First-principles data

Task: estimate the DFT (PBEsol) result for TiNbCN [#123].
Answer: formation enthalpy -1.24 eV/atom

Task: estimate the DFT-LDA result for BiSbTe4 [Pmn21] (remark: doubtful: it includes the strain energy of another functional's geometry).
Answer: formation enthalpy -0.05 eV/atom

Task: estimate the PBEsol+D3 result for K₄CuP₂ [#166] (remark: doubtful: it includes the strain energy of another functional's geometry).
Answer: formation enthalpy -0.24 eV/atom

Task: estimate the DFT (PBEsol) result for HfNb₂CN₂ [#156].
Answer: formation enthalpy -1.19 eV/atom